Relaxed structures from a DFT study of these cases:
- an N vacancy with added H near the interface of Si3N4 on the polar faces of GaN
- an N vacancy near the interface of Si3N4 on the polar faces of GaN

They can include metastable forms and reference structures, such as a clean host or a free molecule. Learned potentials proposed many of the starting structures, and made any amorphous part.

A periodic cell (Ga75H21N145Si50, charge -2, net moment 1 μB), relaxed in r2SCAN:
291
Lattice="11.4786 0 0 -0.4415 11.4701 0 -0.2932 -0.2245 23.9293" pbc="T T T"
H 7.235 10.304 0.012
N 10.167 1.226 0.442
N 0.037 6.62 0.541
N 9.187 4.396 0.681
N 1.691 0.423 0.824
N 6.997 1.956 0.786
N 3.844 2.706 0.841
N 0.769 3.557 0.835
N 6.138 4.971 0.766
N 3.064 5.763 0.848
N 2.172 8.847 0.817
N 10.542 9.626 0.77
N 4.307 11.084 0.78
N 8.304 7.345 0.916
N 5.263 8.068 0.881
N 7.419 10.398 0.999
Ga 8.741 2.488 1.257
Ga 10.137 7.83 1.341
Ga 9.235 10.962 1.312
Ga 0.411 1.667 1.361
Ga 5.698 3.16 1.413
Ga 10.954 4.861 1.417
Ga 4.755 6.251 1.416
Ga 1.793 7.019 1.358
Ga 0.846 10.173 1.379
Ga 6.533 0.267 1.452
Ga 3.373 0.892 1.458
Ga 2.59 4.078 1.47
Ga 7.85 5.549 1.459
Ga 6.997 8.607 1.544
Ga 3.919 9.33 1.489
N 0.361 1.722 3.33
N 8.799 2.486 3.264
N 10.97 4.808 3.328
N 1.704 7.076 3.333
N 10.108 7.826 3.294
N 0.819 10.108 3.344
N 9.222 10.922 3.282
N 6.535 0.184 3.396
N 3.474 0.932 3.402
N 5.656 3.242 3.366
N 2.575 3.988 3.405
N 7.875 5.526 3.369
N 4.818 6.302 3.378
N 6.998 8.601 3.442
N 3.911 9.351 3.403
Ga 1.683 0.429 4.002
Ga 10.096 1.217 3.997
Ga 7.016 1.98 3.973
Ga 3.903 2.717 4.039
Ga 0.808 3.489 4.005
Ga 9.214 4.248 3.986
Ga 6.103 5.012 4.026
Ga 3.028 5.793 3.993
Ga -0.041 6.578 3.997
Ga 8.343 7.316 3.999
Ga 2.123 8.848 4.024
Ga 10.534 9.63 3.968
Ga 7.459 10.411 4.008
Ga 5.23 8.071 4.061
Ga 4.346 11.142 4.064
N 10.097 1.196 5.948
N 7.011 1.968 5.931
N 0.815 3.482 5.949
N 9.218 4.248 5.926
N 3.027 5.785 5.945
N -0.045 6.542 5.921
N 8.32 7.313 5.917
N 10.527 9.615 5.908
N 7.457 10.394 5.946
N 1.687 0.428 5.96
N 3.903 2.72 5.98
N 6.112 5.009 5.958
N 5.223 8.08 5.985
N 2.129 8.858 5.961
N 4.346 11.141 5.997
Ga 10.097 7.823 6.539
Ga 6.566 0.186 6.616
Ga 3.444 0.939 6.64
Ga 0.381 1.704 6.641
Ga 8.771 2.463 6.603
Ga 5.676 3.221 6.61
Ga 2.579 4.004 6.614
Ga 10.985 4.763 6.595
Ga 7.886 5.528 6.568
Ga 4.788 6.284 6.612
Ga 1.714 7.07 6.601
Ga 7.006 8.607 6.582
Ga 3.889 9.354 6.63
Ga 0.794 10.12 6.648
Ga 9.224 10.875 6.627
N 10.087 7.771 8.423
N 8.77 2.461 8.542
N 10.999 4.75 8.533
N 7.876 5.522 8.493
N 4.793 6.277 8.549
N 1.724 7.078 8.529
N 7 8.611 8.509
N 6.555 0.179 8.562
N 3.443 0.942 8.583
N 0.394 1.702 8.596
N 5.668 3.215 8.552
N 2.583 4.005 8.562
N 3.888 9.347 8.559
N 0.783 10.11 8.597
N 9.234 10.858 8.56
Ga 9.213 4.267 9.143
Ga -0.054 6.571 9.13
Ga 8.338 7.322 9.112
Ga 10.096 1.167 9.226
Ga 7.005 1.958 9.21
Ga 3.895 2.729 9.23
Ga 6.132 5.001 9.17
Ga 3.014 5.795 9.213
Ga 5.242 8.079 9.156
Ga 7.471 10.383 9.226
Ga 4.33 11.128 9.199
Ga 1.692 0.398 9.308
Ga 0.835 3.487 9.256
Ga 2.116 8.859 9.266
Ga 10.497 9.492 9.347
N -0.037 6.643 11.039
N 8.357 7.382 11.015
N 10.087 1.224 11.146
N 9.21 4.326 11.063
N 6.16 4.995 11.113
N 5.26 8.057 11.084
N 4.299 11.106 11.134
N 7.007 1.967 11.172
N 3.908 2.765 11.181
N 0.836 3.544 11.237
N 3.021 5.813 11.152
N 2.157 8.867 11.207
N 7.445 10.416 11.161
N 1.733 0.45 11.269
Ga 10.175 8.174 11.549
Ga 10.969 4.902 11.646
Ga 6.518 0.149 11.741
Ga 8.805 2.533 11.729
Ga 7.908 5.649 11.709
Ga 4.816 6.265 11.705
Ga 7.035 8.616 11.687
Ga 5.686 3.231 11.775
Ga 1.678 7.093 11.808
Ga 3.932 9.29 11.761
Ga 3.498 0.962 11.853
Ga 0.36 1.711 11.857
Ga 2.604 4.066 11.918
Ga 9.332 10.889 12.029
Ga 0.78 10.121 12.175
H 0.242 1.629 13.404
H 3.864 1.18 13.469
N 10.033 7.864 13.523
N 6.097 0.018 13.573
N 8.931 2.97 13.587
N 10.809 5.226 13.584
N 8.109 5.812 13.632
N 5.03 6.109 13.607
N 7.001 8.298 13.585
N 1.434 7.16 13.748
N 2.954 4.281 13.805
N 4.103 8.67 13.768
N 5.568 3.167 13.851
H 0.006 4.572 14.001
N 8.966 0.094 14.107
H 6.54 3.392 14.09
Si 9.163 4.6 14.079
Si 8.45 7.472 14.087
H 4.303 9.614 14.132
N 1.728 9.853 14.097
Si -0.206 6.89 14.209
Si 5.532 7.613 14.191
Si 4.564 4.66 14.347
H 0.437 2.69 14.441
Si 2.434 8.343 14.516
Si 5.515 1.347 14.551
H 9.282 11.027 14.558
Si 6.924 11.248 14.683
Si 8.781 1.759 14.786
N 0.556 3.411 15.166
N 7.163 1.449 15.331
Si 2.18 3.91 15.267
Si 0.936 10.605 15.311
N 1.508 0.824 15.542
N 10.7 10.637 15.723
N 9.22 4.362 15.753
N 8.506 7.913 15.824
N 4.622 0.443 15.933
N 3.372 2.737 15.86
N 5.724 7.644 15.916
N 6.561 10.188 15.948
N 10.079 1.866 15.972
N -0.373 6.825 15.993
N 4.714 4.832 16.09
Si 10.621 3.482 16.179
N 2.831 8.02 16.217
Si -0.118 0.812 16.293
Si 3.012 1.178 16.303
H 9.075 5.162 16.353
N 1.963 5.259 16.406
Si 7.06 8.607 16.422
Si 9.823 7.617 16.877
Si 4.41 7.921 16.919
Si 5.252 10.863 16.929
H 6.392 2.037 17.037
Si 4.543 3.341 16.984
N 1.323 10.06 16.976
Si 0.508 5.78 17.133
Si 3.46 5.398 17.203
Si -0.335 10.214 17.339
N 11.081 4.234 17.619
Si 2.536 9.154 17.626
N 4.271 9.562 17.574
N 5.696 2.356 17.728
H 6.819 6.05 17.831
N -0.14 0.332 18.034
N 2.594 1.362 17.954
N 10.324 8.924 17.961
N 9.406 6.46 18.075
N 4.098 6.685 18.119
N 6.868 0.121 18.185
N 3.506 4.007 18.209
N 7.114 8.767 18.15
H 2.029 0.628 18.352
H 8.774 2.146 18.626
N 0.619 6.755 18.59
Si 7.941 6.001 18.779
Si 2.674 2.743 18.945
Si 7.385 10.359 18.88
Si 10.073 3.896 19.049
Si 5.937 1.276 19.147
N 9.645 2.215 19.15
N 8.362 4.436 19.329
Si 10.366 0.691 19.433
Si 10.575 6.522 19.358
N 2.13 8.836 19.367
N 8.985 10.673 19.526
Si 6.514 8.126 19.711
Si 10.12 9.298 19.656
Si 4.289 6.273 19.831
N 4.987 -0.056 19.959
N 1.289 3.028 19.969
Si 1.614 7.262 19.952
N 10.93 4.99 20.08
N 3.794 2.317 20.153
N 5.438 4.902 20.183
N 7.509 6.86 20.242
N 2.574 5.855 20.284
N 9.912 7.768 20.325
N 4.911 7.921 20.285
N 6.646 9.753 20.316
N 6.404 2.478 20.369
Si 7.121 4.046 20.43
N 2.152 0.312 20.523
Si 1.124 4.653 20.613
N -0.017 9.884 20.619
Si 1.73 10.056 20.597
Si 3.784 0.748 20.799
Si 4.903 3.367 20.764
Si 4.792 9.737 20.804
N 10.998 0.933 21.149
Si 1.139 1.596 21.057
H -0.373 10.703 21.126
Si 8.702 7.367 21.467
H 0.175 8.229 21.535
N 0.713 7.363 21.577
N 3.152 9.871 21.689
Si 7.27 10.092 21.913
N 8.371 0.282 22.152
N 7.373 4.299 22.173
N 0.776 4.824 22.324
N 8.213 8.742 22.318
N 4.529 3.634 22.424
N 9.55 6.022 22.366
N 5.543 10.148 22.407
H 7.575 0.813 22.527
N 4.09 0.936 22.478
Si 9.812 1.255 22.506
N 1.686 2.299 22.539
N 10.129 3.03 22.522
H 5.511 6.116 22.573
Si -0.16 6.232 22.652
Si 8.976 4.39 22.837
Si 5.798 4.716 22.948
Si 3.438 2.401 23.05
Si 0.389 3.347 23.045
Si 4.062 10.824 22.962
H 1.94 8.622 23.725
H 10.175 9.386 23.678
H 7.957 7.266 23.834
H 5.001 7.893 23.79

A periodic cell (Ga75H21N145Si50, charge -1), relaxed in HSE06:
291
Lattice="11.4786 0 0 -0.4415 11.4701 0 -0.2932 -0.2245 23.9293" pbc="T T T"
H 7.241 10.293 0.018
N 10.169 1.225 0.445
N 0.036 6.62 0.536
N 9.188 4.396 0.681
N 7.001 1.953 0.813
N 3.847 2.704 0.841
N 0.772 3.557 0.832
N 6.138 4.97 0.767
N 2.174 8.847 0.831
N 10.544 9.626 0.784
N 4.311 11.079 0.777
N 1.695 0.422 0.851
N 3.065 5.763 0.876
N 8.307 7.346 0.924
N 5.266 8.067 0.897
N 7.421 10.393 1.004
Ga 8.744 2.487 1.26
Ga 10.138 7.829 1.347
Ga 9.236 10.96 1.318
Ga 0.413 1.669 1.363
Ga 5.699 3.16 1.416
Ga 10.957 4.861 1.411
Ga 4.758 6.25 1.424
Ga 1.79 7.018 1.362
Ga 0.847 10.172 1.392
Ga 6.536 0.26 1.458
Ga 3.382 0.89 1.46
Ga 2.591 4.073 1.472
Ga 7.852 5.549 1.458
Ga 3.922 9.329 1.498
Ga 7.001 8.605 1.557
N 0.362 1.72 3.337
N 8.803 2.481 3.271
N 10.972 4.806 3.327
N 1.702 7.074 3.342
N 10.108 7.822 3.304
N 9.223 10.919 3.292
N 6.538 0.177 3.406
N 3.481 0.927 3.409
N 5.659 3.238 3.374
N 2.577 3.983 3.41
N 7.877 5.523 3.373
N 4.821 6.3 3.389
N 3.913 9.349 3.415
N 0.819 10.104 3.358
N 7.001 8.598 3.456
Ga 1.687 0.428 3.999
Ga 10.099 1.213 4
Ga 7.018 1.974 3.972
Ga 3.906 2.712 4.039
Ga 0.81 3.486 4.002
Ga 9.216 4.245 3.982
Ga 6.104 5.008 4.026
Ga 3.029 5.79 3.989
Ga -0.04 6.574 3.999
Ga 8.344 7.312 4.004
Ga 2.125 8.845 4.029
Ga 10.534 9.626 3.972
Ga 7.462 10.408 4.016
Ga 5.231 8.069 4.069
Ga 4.351 11.138 4.074
N 7.014 1.956 5.941
N 9.219 4.24 5.927
N 3.028 5.784 5.949
N -0.046 6.537 5.929
N 8.318 7.307 5.93
N 10.527 9.607 5.917
N 1.692 0.422 5.967
N 10.102 1.188 5.957
N 3.906 2.713 5.986
N 0.819 3.477 5.95
N 6.111 5.002 5.962
N 5.223 8.078 6
N 2.129 8.855 5.971
N 7.463 10.389 5.96
N 4.353 11.134 6.015
Ga 10.096 7.817 6.539
Ga 6.575 0.175 6.628
Ga 3.449 0.934 6.64
Ga 0.387 1.7 6.635
Ga 8.775 2.456 6.599
Ga 5.679 3.213 6.605
Ga 2.583 4.001 6.607
Ga 10.986 4.755 6.584
Ga 7.884 5.516 6.56
Ga 4.789 6.279 6.611
Ga 1.716 7.066 6.599
Ga 7.006 8.606 6.589
Ga 3.886 9.349 6.639
Ga 0.792 10.116 6.643
Ga 9.23 10.869 6.63
N 10.08 7.762 8.431
N 8.777 2.448 8.546
N 10.999 4.738 8.527
N 7.872 5.505 8.489
N 1.722 7.079 8.537
N 6.998 8.614 8.529
N 6.576 0.156 8.589
N 3.45 0.932 8.591
N 0.403 1.699 8.598
N 5.673 3.202 8.553
N 2.59 4.005 8.56
N 4.796 6.273 8.554
N 3.873 9.339 8.579
N 0.769 10.107 8.603
N 9.251 10.849 8.575
Ga 9.214 4.258 9.132
Ga -0.053 6.551 9.107
Ga 8.32 7.301 9.09
Ga 10.11 1.165 9.219
Ga 7.011 1.949 9.207
Ga 3.899 2.724 9.224
Ga 0.844 3.487 9.24
Ga 6.127 4.988 9.166
Ga 3.016 5.794 9.207
Ga 5.233 8.075 9.157
Ga 4.34 11.119 9.202
Ga 1.697 0.394 9.296
Ga 2.093 8.862 9.269
Ga 10.496 9.477 9.341
Ga 7.504 10.373 9.252
N -0.042 6.608 11.023
N 8.312 7.342 10.999
N 10.114 1.242 11.149
N 9.21 4.319 11.056
N 6.145 4.978 11.114
N 5.235 8.071 11.092
N 4.337 11.09 11.139
N 7.018 1.953 11.172
N 3.912 2.765 11.177
N 0.854 3.554 11.226
N 3.014 5.835 11.152
N 2.052 8.914 11.24
N 7.581 10.398 11.229
N 1.75 0.457 11.264
Ga 10.112 8.001 11.495
Ga 10.968 4.873 11.645
Ga 6.568 0.131 11.748
Ga 8.807 2.537 11.718
Ga 7.886 5.614 11.71
Ga 4.813 6.264 11.708
Ga 7.024 8.603 11.693
Ga 0.393 1.747 11.844
Ga 5.686 3.211 11.776
Ga 1.659 7.093 11.808
Ga 3.89 9.295 11.762
Ga 3.529 0.962 11.854
Ga 2.619 4.076 11.916
Ga 9.437 10.989 12.09
Ga 0.781 10.244 12.215
H 0.274 1.621 13.395
H 3.804 1.139 13.454
N 10.009 7.863 13.487
N 6.132 0.04 13.575
N 8.951 2.966 13.574
N 10.806 5.227 13.578
N 8.108 5.8 13.625
N 5.031 6.1 13.607
N 6.987 8.286 13.583
N 1.407 7.164 13.738
N 2.958 4.289 13.802
N 4.071 8.674 13.759
N 5.577 3.148 13.871
H 0.001 4.582 14.012
N 9.02 0.07 14.073
H 6.546 3.393 14.097
Si 9.169 4.595 14.074
Si 8.433 7.457 14.087
H 4.28 9.609 14.136
N 1.644 9.848 14.057
Si -0.228 6.89 14.203
Si 5.513 7.61 14.189
Si 4.561 4.654 14.358
H 0.452 2.694 14.452
Si 2.403 8.347 14.505
Si 5.585 1.359 14.582
H 9.312 11.033 14.61
Si 6.96 11.239 14.675
Si 8.823 1.761 14.774
N 0.562 3.425 15.162
N 7.224 1.434 15.336
Si 2.184 3.928 15.27
Si 0.92 10.617 15.315
N 1.522 0.829 15.544
N 9.222 4.354 15.743
N 10.694 10.662 15.726
N 8.5 7.907 15.814
N 4.651 0.472 15.919
N 3.373 2.755 15.855
N 5.712 7.657 15.907
N 6.582 10.194 15.944
N 10.106 1.871 15.96
N -0.389 6.829 15.979
N 4.707 4.841 16.095
Si 10.629 3.491 16.175
N 2.819 8.043 16.198
Si -0.095 0.828 16.311
Si 3.029 1.195 16.296
H 9.064 5.146 16.35
N 1.958 5.274 16.403
Si 7.056 8.607 16.419
Si 9.814 7.616 16.876
Si 4.399 7.936 16.908
Si 5.269 10.877 16.927
Si 4.537 3.352 16.99
N 1.311 10.057 16.956
H 6.4 2.051 17.057
Si 0.496 5.789 17.128
Si 3.45 5.407 17.206
Si -0.344 10.222 17.341
N 4.263 9.58 17.545
N 11.077 4.249 17.613
Si 2.531 9.165 17.618
N 5.687 2.361 17.726
H 6.817 6.062 17.835
N 2.606 1.371 17.944
N 10.312 8.929 17.95
N -0.13 0.339 18.038
N 9.406 6.459 18.071
N 4.083 6.703 18.108
N 7.106 8.774 18.144
N 6.854 0.13 18.182
N 3.504 4.018 18.211
H 2.059 0.629 18.351
N 0.611 6.77 18.576
H 8.759 2.162 18.679
Si 7.941 6.008 18.783
Si 2.683 2.744 18.948
Si 7.378 10.368 18.874
Si 10.075 3.909 19.047
N 9.661 2.229 19.14
Si 5.916 1.286 19.152
N 8.366 4.445 19.333
Si 10.371 0.701 19.437
Si 10.575 6.532 19.357
N 2.129 8.845 19.351
N 8.983 10.685 19.51
Si 10.113 9.306 19.646
Si 6.513 8.132 19.707
Si 4.285 6.283 19.823
Si 1.608 7.269 19.937
N 4.989 -0.056 19.957
N 1.302 3.037 19.97
N 3.814 2.306 20.14
N 10.94 5 20.072
N 5.434 4.911 20.186
N 7.506 6.865 20.24
N 2.569 5.866 20.27
N 9.903 7.779 20.318
N 4.909 7.931 20.271
N 6.648 9.758 20.311
N 6.407 2.492 20.362
Si 7.118 4.062 20.432
N 2.151 0.321 20.512
Si 1.13 4.665 20.61
N -0.016 9.893 20.595
Si 1.731 10.064 20.583
Si 3.784 0.739 20.803
Si 4.907 3.37 20.764
Si 4.794 9.746 20.798
N 11.002 0.937 21.149
Si 1.143 1.605 21.054
H -0.369 10.71 21.106
Si 8.698 7.371 21.464
H 0.157 8.222 21.503
N 0.701 7.362 21.552
N 3.154 9.888 21.672
Si 7.273 10.093 21.909
N 8.38 0.279 22.155
N 7.372 4.305 22.172
N 0.777 4.827 22.319
N 8.207 8.741 22.316
N 4.53 3.63 22.422
N 9.548 6.024 22.36
N 5.544 10.151 22.397
H 7.581 0.814 22.508
N 4.086 0.936 22.479
Si 9.818 1.255 22.513
N 1.689 2.304 22.538
N 10.132 3.031 22.526
H 5.5 6.113 22.575
Si -0.165 6.231 22.641
Si 8.977 4.392 22.838
Si 5.797 4.715 22.947
Si 3.438 2.401 23.049
Si 0.39 3.349 23.042
Si 4.065 10.826 22.957
H 1.94 8.627 23.741
H 10.18 9.386 23.695
H 7.963 7.273 23.844
H 5.008 7.892 23.809

A periodic cell (Ga75H21N145Si50, charge -3), relaxed in HSE06:
291
Lattice="11.4786 0 0 -0.4415 11.4701 0 -0.2932 -0.2245 23.9293" pbc="T T T"
H 7.233 10.3 0.006
N 10.167 1.224 0.435
N 0.033 6.619 0.531
N 9.187 4.396 0.673
N 1.689 0.421 0.831
N 6.997 1.954 0.793
N 3.842 2.704 0.834
N 0.768 3.555 0.827
N 6.138 4.969 0.758
N 2.169 8.846 0.818
N 10.54 9.625 0.771
N 4.307 11.079 0.769
N 3.061 5.762 0.856
N 8.306 7.345 0.91
N 5.263 8.065 0.879
N 7.418 10.394 0.992
Ga 8.74 2.487 1.258
Ga 10.136 7.83 1.345
Ga 9.233 10.96 1.314
Ga 0.41 1.667 1.361
Ga 5.696 3.159 1.412
Ga 10.954 4.859 1.413
Ga 4.753 6.248 1.417
Ga 1.789 7.016 1.361
Ga 0.844 10.172 1.387
Ga 6.532 0.263 1.451
Ga 3.373 0.891 1.454
Ga 2.587 4.074 1.47
Ga 7.85 5.55 1.455
Ga 6.997 8.604 1.545
Ga 3.917 9.327 1.486
N 0.356 1.722 3.325
N 8.797 2.486 3.257
N 10.968 4.808 3.321
N 1.699 7.072 3.33
N 10.107 7.825 3.291
N 0.815 10.107 3.345
N 9.219 10.922 3.279
N 6.53 0.183 3.39
N 3.471 0.932 3.395
N 5.652 3.243 3.361
N 2.57 3.984 3.401
N 7.874 5.527 3.362
N 4.816 6.299 3.373
N 6.998 8.597 3.437
N 3.909 9.349 3.395
Ga 1.679 0.43 4.004
Ga 10.093 1.218 4
Ga 7.012 1.981 3.971
Ga 3.899 2.716 4.042
Ga 0.804 3.487 4.01
Ga 9.213 4.249 3.987
Ga 6.102 5.013 4.028
Ga 3.025 5.789 3.995
Ga -0.045 6.577 4.005
Ga 8.345 7.315 4.005
Ga 2.121 8.845 4.025
Ga 10.531 9.628 3.977
Ga 7.454 10.41 4.007
Ga 5.228 8.068 4.059
Ga 4.341 11.141 4.061
N 10.091 1.199 5.942
N 7.006 1.971 5.923
N 0.81 3.479 5.948
N 9.215 4.248 5.918
N 3.025 5.779 5.94
N -0.051 6.543 5.922
N 8.326 7.314 5.916
N 10.523 9.615 5.908
N 7.446 10.395 5.934
N 1.679 0.43 5.955
N 3.898 2.719 5.978
N 6.111 5.01 5.953
N 5.221 8.075 5.975
N 2.129 8.854 5.952
N 4.336 11.14 5.987
Ga 6.556 0.189 6.608
Ga 3.434 0.937 6.643
Ga 8.766 2.466 6.606
Ga 5.671 3.225 6.612
Ga 2.571 4.003 6.622
Ga 10.981 4.765 6.606
Ga 7.887 5.531 6.576
Ga 4.784 6.281 6.618
Ga 1.711 7.066 6.605
Ga 10.098 7.827 6.573
Ga 7.006 8.603 6.581
Ga 3.89 9.35 6.628
Ga 9.214 10.875 6.629
Ga 0.372 1.701 6.652
Ga 0.793 10.115 6.653
N 10.096 7.783 8.45
N 6.529 0.192 8.543
N 8.758 2.465 8.541
N 5.657 3.22 8.549
N 10.994 4.743 8.528
N 7.878 5.522 8.487
N 4.793 6.27 8.547
N 1.733 7.073 8.517
N 6.998 8.612 8.492
N 3.902 9.343 8.549
N 9.202 10.864 8.546
N 3.428 0.942 8.582
N 0.378 1.69 8.607
N 2.568 3.999 8.566
N 0.799 10.1 8.584
Ga 9.212 4.277 9.146
Ga 10.072 1.155 9.223
Ga 6.992 1.962 9.204
Ga 3.884 2.728 9.228
Ga 6.14 5.006 9.179
Ga 3.008 5.792 9.226
Ga -0.053 6.579 9.181
Ga 8.354 7.332 9.159
Ga 5.255 8.069 9.158
Ga 7.438 10.384 9.195
Ga 4.314 11.125 9.192
Ga 1.677 0.376 9.311
Ga 0.818 3.482 9.275
Ga 2.129 8.845 9.252
Ga 10.492 9.489 9.417
N 0.072 6.542 11.026
N 8.271 7.361 11.006
N 9.213 4.322 11.065
N 6.163 4.966 11.118
N 5.27 8.036 11.082
N 7.295 10.435 11.119
N 4.252 11.106 11.129
N 10.028 1.202 11.153
N 6.985 1.972 11.168
N 3.892 2.746 11.179
N 3.058 5.78 11.16
N 2.258 8.814 11.181
N 1.716 0.395 11.281
N 0.823 3.47 11.259
Ga 10.98 4.901 11.64
Ga 6.434 0.18 11.731
Ga 8.782 2.556 11.722
Ga 7.92 5.671 11.699
Ga 4.838 6.248 11.702
Ga 7.051 8.597 11.675
Ga 3.986 9.267 11.748
Ga 5.663 3.229 11.765
Ga 1.685 7.066 11.798
Ga 3.465 0.96 11.853
Ga 0.325 1.643 11.862
Ga 2.588 4.051 11.909
Ga 10.359 8.983 11.97
Ga 9.028 10.94 11.967
Ga 0.994 10.023 12.151
H 0.188 1.539 13.419
H 3.823 1.181 13.474
N 6.074 0.046 13.581
N 8.913 2.981 13.587
N 10.814 5.223 13.595
N 8.118 5.819 13.638
N 5.049 6.093 13.614
N 10.047 7.886 13.589
N 7.008 8.309 13.599
N 2.95 4.279 13.809
N 1.447 7.173 13.759
N 4.128 8.648 13.773
N 5.554 3.156 13.864
H 0.006 4.572 14.01
N 8.931 0.119 14.08
H 6.528 3.385 14.085
Si 9.17 4.61 14.074
Si 8.461 7.474 14.077
H 4.324 9.592 14.133
N 1.819 9.873 14.121
Si -0.197 6.89 14.198
Si 5.551 7.599 14.19
Si 4.557 4.654 14.349
H 0.445 2.675 14.451
Si 2.463 8.335 14.519
H 9.265 11.043 14.477
Si 5.51 1.367 14.567
Si 6.901 11.261 14.683
Si 8.769 1.776 14.782
N 0.565 3.393 15.173
N 7.157 1.454 15.346
Si 2.184 3.91 15.271
Si 0.966 10.601 15.305
N 1.52 0.82 15.547
N 10.723 10.631 15.701
N 9.222 4.349 15.75
N 8.501 7.902 15.833
N 4.626 0.458 15.948
N 3.375 2.739 15.866
N 5.729 7.638 15.922
N 6.559 10.194 15.95
N 10.082 1.857 15.959
N -0.371 6.807 15.997
N 4.703 4.832 16.096
Si 10.623 3.473 16.171
N 2.843 8.006 16.229
Si -0.111 0.803 16.27
Si 3.016 1.181 16.31
H 9.087 5.149 16.351
N 1.957 5.247 16.419
Si 7.062 8.607 16.412
Si 9.826 7.605 16.866
Si 4.422 7.92 16.923
Si 5.254 10.868 16.93
H 6.377 2.029 17.037
Si 4.538 3.345 16.99
N 1.33 10.055 16.973
Si 0.497 5.772 17.131
Si 3.455 5.402 17.204
Si -0.33 10.207 17.32
N 11.075 4.229 17.617
Si 2.543 9.145 17.617
N 4.274 9.563 17.57
N 5.689 2.355 17.73
H 6.819 6.057 17.835
N 10.329 8.918 17.948
N -0.144 0.322 18.016
N 2.584 1.37 17.956
N 9.412 6.454 18.076
N 4.102 6.683 18.124
N 7.109 8.772 18.147
N 6.861 0.125 18.188
N 3.511 4.013 18.22
H 2 0.645 18.341
H 8.784 2.146 18.62
N 0.62 6.747 18.591
Si 7.946 6.003 18.778
Si 2.678 2.745 18.948
Si 7.381 10.361 18.872
Si 10.074 3.899 19.042
Si 5.927 1.281 19.145
N 9.653 2.216 19.142
N 8.363 4.438 19.331
Si 10.372 0.689 19.419
Si 10.577 6.523 19.357
N 2.135 8.83 19.361
N 8.986 10.673 19.513
Si 10.122 9.299 19.634
Si 6.514 8.128 19.702
Si 4.29 6.274 19.829
Si 1.613 7.258 19.943
N 4.989 -0.055 19.957
N 1.296 3.034 19.971
N 10.932 4.989 20.077
N 3.799 2.31 20.153
N 5.439 4.904 20.194
N 7.509 6.861 20.238
N 2.574 5.857 20.285
N 9.911 7.774 20.319
N 4.914 7.924 20.281
N 6.646 9.755 20.31
N 6.402 2.486 20.364
Si 7.116 4.056 20.428
N 2.15 0.313 20.517
Si 1.124 4.66 20.61
N -0.012 9.885 20.596
Si 1.733 10.056 20.579
Si 3.781 0.739 20.799
Si 4.905 3.364 20.763
Si 4.796 9.743 20.794
N 11.001 0.933 21.142
Si 1.141 1.6 21.05
H -0.367 10.703 21.103
Si 8.7 7.369 21.457
H 0.16 8.217 21.506
N 0.704 7.357 21.561
N 3.156 9.884 21.672
Si 7.273 10.09 21.904
N 8.38 0.275 22.151
N 7.373 4.299 22.169
N 0.773 4.823 22.319
N 8.206 8.738 22.311
N 4.53 3.627 22.422
N 9.547 6.021 22.357
N 5.545 10.151 22.395
H 7.584 0.806 22.52
N 4.086 0.935 22.475
Si 9.818 1.252 22.505
N 1.686 2.301 22.534
N 10.13 3.027 22.519
H 5.504 6.109 22.568
Si -0.166 6.228 22.642
Si 8.977 4.389 22.834
Si 5.798 4.711 22.942
Si 3.436 2.4 23.044
Si 0.387 3.346 23.039
Si 4.065 10.825 22.953
H 1.931 8.622 23.729
H 10.175 9.385 23.683
H 7.964 7.271 23.831
H 5.003 7.887 23.791
